Crystal  System  Method  Remark  Result
SnO2(110) (rutile, initially clean) following 1:2 O-to-Cl exchange of 2.3 O/nm²  in-plane supercell area: 1.29 nm2  r2SCAN+rVV10  sensitive to the slab's thickness  change in vacuum level on surface modification, aligned to the potential in the slab interior 0.36 eV
gaseous TaCl3(OEt)  name: trichloro(ethoxo)tantalum  ωB97M-V//ωB97X-D3(BJ)  not checked against measurements  ionization energy without geometry relaxation 7.27 eV; IE_ad 6.42 eV; EA (vertical) 0.83 eV